Calculated properties

NiAs-type nickel monotelluride (P6<sub>3</sub>/mmc), (11-20) facet, 7.9 Å thick film | GGA-PBE | WF 4.45 eV
ordered W<sub>0.5</sub>Mo<sub>0.5</sub>Te<sub>2</sub>, nanosheet | GGA-PBE | WF 4.47 eV
rocksalt yttrium monosulphide (Fm-3m), (0 0 1) facet, 16.4 Å thick film | r²SCAN | WF 2.22 eV
orthorhombic nickel monosilicide (Pnma), (0 0 1) facet, 14.1 Å thick film | GGA-PBE | WF 4.49 eV [lab value: NiSi (Pnma): work function 4.84 eV (approximate value)]
Ni<sub>2</sub>GaAs (Pmn2<sub>1</sub>), (1 0 0) facet, 3.4 Å thick film | GGA-PBEsol | WF 4.58 eV
CoWP (Pnma), (0 1 0) facet, 5.6 Å thick film | rev-vdW-DF2 | WF 5.12 eV
Mn2PAs (Pmc21), (010) surface, 11.8 Å film | GGA-PBEsol | WF 3.78 eV
carbon (R-3m), nanosheet, thickness of 3 layers | r²SCAN | WF 4.34 eV [lab value: C (graphene): work function 4.5 eV (monolayer, undoped)]
SnGeBi4Se8 (Cm), sheet, 1 layer | PBEsol+D3(BJ) (remark: doubtful) | WF 5.33 eV
IrPtGe<sub>2</sub> (Pmn2<sub>1</sub>), (1 0 0) facet, 5.5 Å thick film | DFT-LDA | WF 5.00 eV
PdAg<sub>2</sub> (C2/m), (1 0 0) facet, 8.5 Å thick film | GGA-PBEsol | WF 4.56 eV
TaSnS<sub>4</sub> (P2/m), nanosheet, 1L | rev-vdW-DF2 | WF 5.99 eV
HfRu, film, in (110) orientation,, thickness of about 9 Å, with substitution of the outermost Hf by Al | GGA-PBEsol | WF 4.48 eV
MoRuN2 (P63/mmc), (11-20) surface, 5.7 Å film | optB88-vdW | WF 4.76 eV
IrPtSi<sub>2</sub>, film, in (100) orientation,, ~7 Å thick, indexed on the ordered crystal's axes | HSE (remark: doubtful: this k-mesh is coarse for a metal) | WF 5.04 eV
CaBe<sub>2</sub>Ge<sub>2</sub> (P4/nmm), (1 0 0) facet, 8.1 Å thick film | r2SCAN+D3(BJ) | WF 4.08 eV
Ni<sub>2</sub>InSn (Fm-3m), (1 1 0) facet, 4.5 Å thick film | vdW-DF-C09 | WF 4.44 eV
L12 PtNi<sub>3</sub> (Pm-3m), (1 1 1) facet, 10.6 Å thick film | DFT-LDA | WF 5.58 eV
rocksalt hafnium(III) nitride, (0 0 1) facet, 6.7 Å thick film | r²SCAN (remark: doubtful: the k-mesh, or the interpolation on it, may be too coarse) | WF 2.01 eV [lab value: HfN (Fm-3m): work function 3.7 eV]
HfWC, film, in (11-20) orientation,, roughly 8 angstroms thick | r²SCAN | WF 3.48 eV
NiAs-type nickel bismuthide, (10-10) facet, 7.1 Å thick film | r²SCAN | WF 4.38 eV
orthorhombic TiNiSi, (1 0 0) facet, 9.1 Å thick film | GGA-PBE | WF 4.77 eV
B1 lanthanum monoantimonide, (0 0 1) facet, 16.4 Å thick film | r2SCAN+D4 | WF 3.86 eV
NbSiC<sub>2</sub> (P6<sub>3</sub>mc), (10-10) facet, 8.3 Å thick film | GGA-PBEsol | WF 4.77 eV
fcc nickel, (0 0 1) facet, 8.8 Å thick film | GGA-PBE | WF 4.92 eV [lab value: work function 5.22 eV ((001) face)]
lead monosulfide, film, in (001) orientation,, thickness of about 15 Å, with substitution of the outermost Pb by Cd | DFT-LDA | WF 5.27 eV
ordered NiGe<sub>0.5</sub>Si<sub>0.5</sub> (P2<sub>1</sub>/m), (0 1 0) facet, 8.4 Å thick film | DFT-LDA | WF 4.72 eV
Ca2Y2CAs2 (P-6m2), (11-20) surface, 6.2 Å film | DFT-LDA | WF 3.70 eV
CuBiOTe (P4/nmm), (1 0 0) facet, 10.0 Å thick film | GGA-PBEsol | WF 3.88 eV
hcp metallic silver, (0001) facet, 16.4 Å thick film | PBE+D3(BJ) (remark: doubtful: the k-mesh, or the interpolation on it, may be too coarse) | WF 4.55 eV [lab value: Ag (Fm-3m): work function 4.7 eV (mean of literature values)]
FeSi-type cobalt monogermanide, (0 0 1) facet, 9.3 Å thick film | DFT-LDA | WF 4.52 eV
TiSnAs2Te2 (Imm2), (100) surface, 5.5 Å film | GGA-PBE | WF 4.67 eV